Calculations on the (110) surface of zirconium carbide (ZrC) (Fm3̄m) (stepped cleavage, slab 16.7 Å thick, in-plane lattice vectors of 4.71 and 6.66 Å, top carbon atom) with r2SCAN yield a net Bader charge of -1.83 e and a shortest C-Zr interatomic distance of 2.2 Å.

With r2SCAN, we obtain for the (100) surface of RuAl (Pm-3m) (17.9 Å slab, cut between atomic planes 1.49 Å apart, with Ru outermost on one side and Al on the other, reconstructed in a cell of 4.22 × 4.22 Å, on the side cut with Al outermost, for the Ru atom 1.22 Å below the outermost atom) (remark: r2SCAN probably overstates the clean faces' magnetism) a net Bader charge of -2.63 e, a shortest Ru-Al interatomic distance of 2.437 Å and an atomic magnetic moment of 0.00 Bohr magnetons.

With r2SCAN, we obtain for the (110) surface of lithium fluoride (LiF) (Fm3̄m) (15.5 Å slab cut with a step profile, in-plane cell lengths 3.99 and 5.64 Å, F lying 1.37 Å inward of the outermost atom) a net Bader charge of -0.91 e and a shortest F-Li interatomic distance of 1.867 Å.

Calculations on the (111) surface of cadmium telluride (CdTe) (F4̄3m) (outermost Cd atom on one side of a stepped slab, thickness 18.9 Å, in-plane cell 9.27 Å × 9.27 Å, cell angle 60°) with r2SCAN (remark: may depend on the slab's thickness) yield a Bader charge (lower of 2 distinct values) of 0.55 e, a net Bader charge, the higher of its 2 different values of 0.63 e, a shorter of the 2 distinct Cd–Te nearest-neighbour distances of 2.741 Å and a d_min(Cd–Te), higher of 2 distinct values of 2.796 Å.

Calculations on the (111) surface of titanium nitride (TiN) (Fm3̄m) (one face of a slab cut with steps, 17.1 Å thick, lateral cell 5.98 by 5.98 Å, included angle 60°, Ti lying 2.16 Å under that face's outermost atom) with r2SCAN (remark: r2SCAN probably overstates the clean faces' magnetism) yield a net Bader charge of 1.62 e and a shortest Ti-N interatomic distance of 2.077 Å.

With r2SCAN, we obtain for the (010) surface of hafnium disilicide (HfSi₂) (Cmcm) (C49 structure, axes c < a < b, 21.9 Å slab, with a stepped cut in a cell of 3.64 × 7.31 Å, on one of the slab's two faces, for the Si atom 1.73 Å below the outermost atom) a net Bader charge of -0.91 e and a nearest-neighbour Si-Si distance of 2.487 Å.

With r2SCAN, we obtain for the (110) surface of TaC (Fm-3m) (15.8 Å slab, with a stepped cut in a cell of 4.46 × 6.31 Å, for the outermost C atom) (remark: may depend on the slab's thickness; r2SCAN probably overstates the clean faces' magnetism) a net Bader charge of -1.75 e and a shortest C-Ta interatomic distance of 2.208 Å.

Calculations on the (001) surface of nickel monosilicide (NiSi) (Pnma) (MnP-type structure, axes b < a < c, 16.7 Å slab, cut between atomic planes 0.93 Å apart, with Si outermost on both sides, reconstructed in a cell of 5.11 × 6.69 Å, for the Si atom 0.36 Å below the outermost atom) with r2SCAN yield a net Bader charge of 0.44 e and a shortest Si-Ni interatomic distance of 2.23 Å.

With r2SCAN, we obtain for the (100) surface of platinum dialuminide (PtAl₂) (Fm3̄m) (fluorite-type structure, 17.7 Å slab, with a stepped cut in a cell of 4.17 × 8.34 Å, on one of the slab's two faces, for the outermost Al atom) a Bader charge (lower of 2 distinct values) of 1.10 e, a net Bader charge, the higher of its 2 different values of 1.29 e, a shorter of the 2 distinct Al–Pt nearest-neighbour distances of 2.526 Å and a d_min(Al–Pt), higher of 2 distinct values of 2.757 Å.

With r2SCAN, we obtain for the (100) surface of molybdenum (Mo) (Im3̄m) (outermost Mo atom, slab thickness 15.8 Å, interlayer spacing at the cut 1.58 Å, surface reconstruction in a 4.46 × 4.46 Å² cell) (remark: r2SCAN probably overstates the clean faces' magnetism) a net Bader charge of -0.10 e and a nearest-neighbour Mo-Mo distance of 2.463 Å.

Calculations on the (100) surface of WSi2 (I4/mmm) (C11b structure, 16.1 Å slab, with a stepped cut in a cell of 3.21 × 15.60 Å, for the Si atom 1.49 Å below the outermost atom) with r2SCAN yield a net Bader charge of -0.05 e and a nearest-neighbour Si-Si distance of 2.548 Å.